Simulation summary

In4TeSe2S (P3m1) | GW (G₀W₀@PBE) | computed E_gap 0.72 eV
monoclinic SnSi3CGe3 (Cm), biaxially strained by -0.75% in the (010) plane | DFT (PBEsol) | near-Fermi-level density of states (DOS, window half-width ≈ 0.2 eV) 0.179 states/eV per atom | strain energy 1.067 meV/atom | average of the two in-plane principal stresses (tension taken as positive) -1.159 GPa
monoclinic Sc4TiN4P (Cm), biaxially strained by -3% in the (100) plane | MACE-MPA-0 (machine-learned potential) | strain energy 24.26 meV/atom | average of the two in-plane principal stresses (tension taken as positive) -11.21 GPa
orthorhombic TiVSi4 (titanium vanadium silicide) (F222), at the lattice parameters of TiNbSi4 | DFT (LDA) | near-Fermi-level density of states (DOS, window half-width ≈ 0.2 eV) 0.350 states/eV per atom
Laves phase CsBi2 | WC (remark: doubtful: the k-mesh, or the interpolation on it, may be too coarse) | near-Fermi-level density of states (DOS, window half-width ≈ 0.2 eV) 0.741 states/eV per atom
monoclinic Ta-W compound TaW7 (P2/m), under uniaxial strain of -0.75% in the [001] direction | PET-OMat-S (machine-learned potential) | atomic volume 16.3 Å^3/atom
rhombohedral GaInAsSb (R3m), P = 1 GPa | DFT (PBE) | computed E_gap 0.00 eV
orthorhombic In2TlGaTe4 (indium thallium gallium telluride) (I222) | DFT (PBE) | computed E_gap 0.34 eV